formula	space group	system	functional	remark	result
GaAl$_{2}$P$_{3}$	P3m1, #156	-	DFT-PBE	-	lattice constant a 3.894 Å; lattice constant c 9.532 Å
HfSn$_{2}$SiO$_{8}$	Cmmm, #65	-	DFT-PBEsol	-	lattice constant a 6.530 Å; lattice constant b 6.587 Å; lattice constant c 6.178 Å
TiIrSi$_{2}$	P2$_{1}$/m, #11	-	DFT-r2SCAN	-	lattice constant a 4.685 Å; lattice constant b 3.981 Å; lattice constant c 6.163 Å
SnPtSSe$_{3}$	P3m1, #156	P atom occupying a Se lattice site (P$_\text{Se}$) (site 1 of 3), 1 of 12 replaced	PBE+D3(BJ)	-	lattice constant a 3.778 Å; lattice constant c 10.40 Å; mean distance from the doped site to its 3 nearest neighbours 2.388 Å; change in volume per atom -2.198 %
MgGeO$_{3}$	Cm, #8	Ga atom occupying a Ge lattice site (Ga$_\text{Ge}$) (6-fold site), 25% Ga doping	DFT-PBEsol	-	lattice constant a 12.76 Å; lattice constant b 2.996 Å; lattice constant c 5.924 Å; mean distance from the doped site to its 6 nearest neighbours 2.035 Å; change in volume per atom 1.694 %
simple cubic Ge	-	substitutional Sn (Sn$_\text{Ge}$), 1 of 32 replaced	DFT-r2SCAN	-	lattice constant a 2.692 Å; mean distance from the doped site to its 6 nearest neighbours 2.803 Å; change in volume per atom 1.520 %
Ta$_{4}$BC	P4/mcc, #124	Mo atom occupying a Ta lattice site (Mo$_\text{Ta}$), 1 of 16 replaced	DFT-r2SCAN	doubtful: the cells may differ in a second way, such as a distortion that only some of them made, so their differences needn't come from the stated change	lattice constant a 5.645 Å; lattice constant c 4.953 Å; mean distance from the doped site to its 4 nearest neighbours 2.399 Å; change in volume per atom -0.659 %
ordered Al$_{0.25}$Ga$_{0.75}$P	P$\bar{4}$3m, #215	-	DFT-PBEsol	-	lattice constant a 5.446 Å